First-principles data

DFT (LDA) gives the Sc-Nb-Co compound ScNbCo$_{4}$ (space group #216) a N(E) within ~0.4 eV of E$_{F}$ of 1.298 states/eV per atom. DFT-PBEsol gives a neutral P vacancy (site 3 of 4) in In8P7As (space group Pmmm) (32-atom cell) a N(E) within ~0.4 eV of E$_{F}$ of 0.388 states/eV per atom.